Relaxed structures from a DFT study of these cases:
- cleavage on the (110) plane of Si2N2O (Cmc21); sinoite structure, axes c < b < a
- the (110) surface of Si2N2O (Cmc21); sinoite structure, axes c < b < a, cut between atomic planes 1.47 Å apart, with N outermost on both sides

They can include metastable forms, forms that only their symmetry keeps from distorting, and reference structures, such as a clean host or a free molecule. Many lattices were held, and may come from another functional. Learned potentials proposed many of the starting structures, and made any amorphous part.

A slab (16 N, 8 O and 16 Si atoms), relaxed in r2SCAN with the first 10 atoms held:
40
Lattice="4.8537 0 0 0 5.2229 0 0 0 29.7" pbc="T T F"
Si 1.06 4.017 12.647
N 4.239 3.782 12.964
O 3.739 1.178 13.515
N 1.813 4.501 14.126
Si 3.487 4.889 14.056
N 4.239 4.747 15.6
Si 1.06 4.358 15.669
O 1.312 2.847 16.211
N 1.813 0.243 16.762
Si 3.487 0.008 17.078
N 4.224 4.092 6.295
Si 0.871 3.733 6.71
O 1.453 2.252 6.834
N 1.824 4.902 7.433
Si 3.518 4.666 7.689
Si 1.064 1.123 7.98
N 4.237 0.939 8.264
O 3.688 3.579 8.927
N 1.807 1.623 9.449
Si 3.485 2.032 9.385
N 4.237 1.847 10.927
Si 1.056 1.463 10.997
O 1.315 5.174 11.533
N 1.812 2.571 12.087
Si 3.486 2.336 12.404
Si 1.059 1.689 17.322
N 4.238 1.454 17.638
O 3.741 4.073 18.193
Si 3.483 2.561 18.728
N 1.81 2.178 18.799
Si 1.058 1.993 20.341
N 4.234 2.402 20.276
O 1.261 0.446 20.798
N 1.81 3.086 21.462
Si 3.491 2.902 21.745
Si 1.091 4.582 22.037
N 4.25 4.346 22.292
O 3.879 1.773 22.891
Si 3.298 0.292 23.015
N 1.797 5.155 23.43
